First-principles data

Crystal & Symmetry & System & Functional & Remark & Principal ⁹¹Zr hyperfine value (smallest in size) [MHz] & Principal ⁹¹Zr hyperfine value (middle in size) [MHz] & Principal ⁹¹Zr hyperfine value (largest in size) [MHz] \\
\hline
monoclinic ZrO₂ & - & La_Zr-Cl_O associate, charge -1, spin 1/2, on the O site with 3 Zr at a mean 2.09 Å, about C1 symmetry, nucleus: Zr with 7 O at 2.06 to 2.30 Å, 3.09 Å from the atom with the most spin & DFT-HSE06 & hardly checked against measurements for such a metal; much of the isotropic part may be the PAW potential's error; the isotropic part is numerically unsure by about 3 MHz; the orbital term is left out, and may be large; the isotropic part lacks core polarization & 16.0 & 33.0 & 41.1 \\
HfZrO₄ & Pc & Hᵢ-Y_Zr associate, polar orthorhombic phase, Hf and Zr in alternate (001) planes, charge +1, spin 1/2, about C1 symmetry, nucleus: Zr with 7 O at 2.07 to 2.20 Å and 1 H at 2.43 Å, 3.2 Å from the atom with the most spin & DFT-HSE06 & a lower, rearranged state exists; the isotropic part is numerically unsure by about 3 MHz; the isotropic part lacks core polarization & 2.65 & 3.03 & 3.36 \\
zircon-type ZrSiO₄ & - & Vac_O-Al_Si associate, charge 0, spin 1/2, about Cs symmetry, nucleus: Zr with 8 O at 2.12 to 2.28 Å, 3.63 Å from the atom with the most spin & DFT-HSE06 & the isotropic part is numerically unsure by about 3 MHz; the isotropic part lacks core polarization & -12.7 & -12.8 & -17.5 \\